Computed values

tetragonal TaWRh$_3$Co$_3$ (P$\bar{4}$m2, #115) was studied in SevenNet-0 (machine-learned potential), where its formation enthalpy equals -0.26 eV per atom.
Within PBE+D3(BJ), hexagonal AlBP$_2$ (P$\bar{6}$m2, #187) is found to have a density of states within about 0.4 eV of the Fermi energy of 0.310 states/eV per atom.
Within PBEsol, monoclinic AgInCuSn (Pm, #6) (+2.4% biaxial strain in the (001) plane) is found to have a cell parameter a of 5.571 Å, a length of lattice vector b of 4.296 Å, a lattice constant c of 6.478 Å, a volumetric mass density of 8.675 g/cm3, an average nearest-neighbor distance of 2.722 Å and a minimum first-shell coordination distance d$_{min}$ of In of 2.677 Å.
Within PET-OMAD-S (machine-learned potential), tetragonal YSc$_2$GaN$_4$ (I$\bar{4}$m2, #119) (remark: without LO-TO splitting) is found to have a highest optical phonon frequency at Γ of 595 1/cm.